DFT results

We ran rev-vdW-DF2 on the surface reaction Ru(C₂H₅)(ads) + H(ads) → Ru(ads) + C₂H₆(ads) on Ru(101̄5) and found that its ruthenium-carbon distance in the activated complex (bond being broken) is 2.85 Å, its d(C–H) at the transition state for the incipient bond is 1.45 Å, its magnitude of the imaginary frequency at the transition state in the rigid-slab approximation is 857 1/cm, its total net Bader charge of the adsorbed species in the TS geometry is -0.15 e and its zero-point energy correction to the forward activation energy is 0.02 eV.